Compound	Symmetry	Theory	Result
AlAsO4	P3121	r²SCAN	minimum arsenic–oxygen bond distance d_min 1.67 angstrom; minimum aluminum–oxygen bond distance d_min 1.75 angstrom
MoTi₅C₆	#12	r²SCAN	minimum titanium–carbon bond distance d_min 2.15 angstrom; minimum molybdenum–carbon bond distance d_min 2.16 angstrom
Pb₂RaSb₂	#166	r2SCAN+rVV10	minimum lead–antimony bond distance d_min 3.06 angstrom; minimum radium–antimony bond distance d_min 3.56 angstrom
FeTi₂Si₂	#12	r²SCAN	minimum iron–silicon bond distance d_min 2.21 angstrom; minimum titanium–silicon bond distance d_min 2.57 angstrom
beta-Ga2O3	C2/m	r²SCAN	minimum gallium–oxygen bond distance d_min 1.83 angstrom
Ru₄LaP₁₂	#204	r²SCAN	P–P nearest-neighbor distance 2.29 angstrom; minimum ruthenium–phosphorus bond distance d_min 2.36 angstrom; minimum lanthanum–phosphorus bond distance d_min 3.12 angstrom
YAgZrS4	Imma	r²SCAN	minimum silver–sulfur bond distance d_min 2.54 angstrom; minimum zirconium–sulfur bond distance d_min 2.56 angstrom; minimum yttrium–sulfur bond distance d_min 2.71 angstrom
BiInSeS2	P21/m	r2SCAN+rVV10	minimum indium–sulfur bond distance d_min 2.47 angstrom; minimum indium–selenium bond distance d_min 2.55 angstrom; minimum bismuth–sulfur bond distance d_min 2.71 angstrom
ZrNa₂Cl₆	#148	r2SCAN+rVV10	minimum zirconium–chlorine bond distance d_min 2.48 angstrom; minimum sodium–chlorine bond distance d_min 2.77 angstrom
BeAg₂GeS₄	#82	r²SCAN	minimum beryllium–sulfur bond distance d_min 2.12 angstrom; minimum germanium–sulfur bond distance d_min 2.23 angstrom; minimum silver–sulfur bond distance d_min 2.55 angstrom
NiZnTe	#160	r2SCAN+rVV10	minimum zinc–nickel bond distance d_min 2.38 angstrom; minimum nickel–tellurium bond distance d_min 2.50 angstrom
Sc4GeS2	Cmcm	r²SCAN	minimum scandium–sulfur bond distance d_min 2.50 angstrom; minimum scandium–germanium bond distance d_min 2.70 angstrom
NpCdCl₆	#12	r2SCAN+rVV10	minimum neptunium–chlorine bond distance d_min 2.58 angstrom; minimum cadmium–chlorine bond distance d_min 2.61 angstrom
Cu2PtF6	C2/c	r2SCAN+rVV10	minimum copper–fluorine bond distance d_min 1.86 angstrom; minimum platinum–fluorine bond distance d_min 1.96 angstrom
PtS	P42/m	r²SCAN	minimum platinum–sulfur bond distance d_min 2.32 angstrom
SnB₄O₇	#31	r²SCAN	minimum boron–oxygen bond distance d_min 1.41 angstrom; minimum tin–oxygen bond distance d_min 2.29 angstrom
Pd₂Te₃	#166	r2SCAN+rVV10	minimum palladium–tellurium bond distance d_min 2.67 angstrom
In₂Ba₃P₄	#15	r2SCAN+rVV10	minimum indium–phosphorus bond distance d_min 2.57 angstrom; minimum barium–phosphorus bond distance d_min 3.14 angstrom
BaTe₃	#113	r2SCAN+rVV10	Te–Te nearest-neighbor distance 2.81 angstrom; minimum barium–tellurium bond distance d_min 3.61 angstrom
RhSbTe₄	#10	r2SCAN+rVV10	minimum rhodium–tellurium bond distance d_min 2.68 angstrom; minimum antimony–tellurium bond distance d_min 2.98 angstrom
CaC₂O₄	#53	r²SCAN	minimum carbon–oxygen bond distance d_min 1.24 angstrom; minimum calcium–oxygen bond distance d_min 2.33 angstrom
Ac₂PbBr₈	#12	r2SCAN+rVV10	minimum lead–bromine bond distance d_min 3.01 angstrom; minimum actinium–bromine bond distance d_min 3.04 angstrom
laitakarite (Bi₄Se₂S)	-	r2SCAN+rVV10	minimum bismuth–selenium bond distance d_min 2.88 angstrom; minimum bismuth–sulfur bond distance d_min 2.99 angstrom; Bi–Bi nearest-neighbor distance 3.00 angstrom
In₂AuEu	#63	r²SCAN	minimum gold–indium bond distance d_min 2.85 angstrom; minimum europium–gold bond distance d_min 3.18 angstrom
Rh₅Ti₃	#55	r²SCAN	minimum titanium–rhodium bond distance d_min 2.52 angstrom
CeHCl₂	#194	r2SCAN+rVV10	minimum cerium–hydrogen bond distance d_min 2.29 angstrom; minimum cerium–chlorine bond distance d_min 2.90 angstrom
ZnCu₂GeSe₂S₂	#42	r²SCAN	minimum copper–sulfur bond distance d_min 2.27 angstrom; minimum germanium–sulfur bond distance d_min 2.29 angstrom; minimum zinc–sulfur bond distance d_min 2.37 angstrom; minimum germanium–selenium bond distance d_min 2.38 angstrom
NiTeSe₂	#4	r2SCAN+rVV10	minimum nickel–selenium bond distance d_min 2.26 angstrom; minimum nickel–tellurium bond distance d_min 2.43 angstrom
La₂O₂Se	#164	r²SCAN	minimum lanthanum–oxygen bond distance d_min 2.40 angstrom; minimum lanthanum–selenium bond distance d_min 3.14 angstrom
CuTi2O2(PO4)2	P21/c	r²SCAN	minimum phosphorus–oxygen bond distance d_min 1.52 angstrom; minimum titanium–oxygen bond distance d_min 1.74 angstrom; minimum copper–oxygen bond distance d_min 1.93 angstrom
AuSb2S2	P21/m	r2SCAN+rVV10	minimum antimony–sulfur bond distance d_min 2.46 angstrom; minimum gold–antimony bond distance d_min 2.63 angstrom
GaGeCl	Cmcm	r2SCAN+rVV10	minimum gallium–chlorine bond distance d_min 2.40 angstrom; Ge–Ge nearest-neighbor distance 2.42 angstrom